Simulation summary

PBE gives Mn4NiPt3 intermetallic (#123) a theoretical band gap of 0.0 eV.

HSE06 gives the lithium thallium niobium oxide Li6TlNbO6 (#166) a theoretical band gap of 4.6 eV.

DD-r2SCANH with spin-orbit coupling predicts that Cl2Hg3Te2 (#199) has a theoretical band gap of 3.0 eV. As measured, it has a band gap of 3.0 eV.

HSE06 gives the lead magnesium bromide PbMgBr4 (#13) a theoretical band gap of 3.9 eV.

HSE06 predicts that half-Heusler HfIrSb has a theoretical band gap of 1.7 eV.

r2SCAN gives the manganese oxide Mn5O8 (#12) a theoretical band gap of 0.8 eV.

HSE06 predicts that Cu3NbTe3S (R3m) has a theoretical band gap of 1.4 eV.

r2SCAN gives K2Ni2Sn(CN)4 (Fmm2) a theoretical band gap of 0.5 eV.